Compound, System, Method, Remark, Result
α-cristobalite SiO2(101) slab with single (Q3) silanols at a coverage of 4.9 nm⁻², "C atom (in C7H12HfNO2; bonded to 3 H and N; one of 2 alike) of the adsorbed product of the step O-Hf(C5H5)(NMe2)2* + H2O2 → O-Hf(C5H5)(NMe2)(OOH)* + HNMe2 (earlier: HfCp(NMe2)3 binds at O-H and loses NMe2 as HNMe2), coverage 0.61 per nm²", PBEsol ΔSCF on r²SCAN+rVV10 geometries, "its lab check passed, but had no case like this; the product may have lower forms", C 1s core-electron binding energy (CEBE) from the adsorbate-free substrate's vacuum level on a scale anchored to one measured line 290.73 eV
OH-terminated amorphous Al2O3 (7.2 OH nm⁻²), "C atom (bonded to 2 H, O and C) of intact adsorbed EtOH, coverage 0.90 per nm²", r²SCAN ΔSCF on r²SCAN+rVV10 geometries, "one small patch, and a learned potential made the glass; the surface is metastable, as it has a lower form", C 1s core-electron binding energy (CEBE) from the adsorbate-free substrate's vacuum level on a scale anchored to one measured line 292.65 eV
"Ru(0001), with a full layer of H in fcc hollows", "C atom (in C4H10AlO; bonded to 3 H and C; one of 2 alike) of reacted AlMe2(OiPr) (split into C4H10AlO (on Ru) and CH4 (with H from the slab, with no bond to the surface)), coverage 0.99 per nm²", r²SCAN ΔSCF on r²SCAN+rVV10 geometries, "its lab check passed, but had no case like this; other products may be lower; the hole is probably overscreened in this small cell", "EB(C 1s) (EF = 0, calibrated to one experimental line) 284.65 eV"